Within PBEsol, with HSE06's band energies, ZnSb2 (Pna2_1) (carriers: electrons) is found to have an n-type Seebeck coefficient magnitude predicted by that model for 10¹⁸ carriers/cm³ of 440 μV K⁻¹ and an n-type density-of-states effective mass from HSE06 bands of 1.00 m0.
BaSe2 (C2/c) was studied in PBEsol, with HSE06's band energies, where its n-type Seebeck coefficient magnitude predicted by that model for 10¹⁸ carriers/cm³ equals 430 μV K⁻¹, its n-type density-of-states effective mass from HSE06 bands equals 0.79 m0, its acoustic-phonon contribution to the hole resistivity, to the nearest 5% equals 5 %, its momentum scattering time of holes equals 4 fs, its hole mobility along the highest-mobility axis (full matrix elements) equals 8 cm²/(V s) and its abs(S) at n_h = 10¹⁸ cm⁻³ (same model) equals 630 μV K⁻¹.
r-BS (carriers: electrons) was studied in PBEsol, with HSE06's band energies, where its n-type Seebeck coefficient magnitude predicted by that model for 10¹⁸ carriers/cm³ equals 600 μV K⁻¹ and its n-type density-of-states effective mass from HSE06 bands equals 3.40 m0.
3R-WSe2 (R3m) (carriers: electrons) was studied in PBEsol, with HSE06's band energies, where its n-type Seebeck coefficient magnitude predicted by that model for 10¹⁸ carriers/cm³ equals 430 μV K⁻¹ and its n-type density-of-states effective mass from HSE06 bands equals 1.08 m0.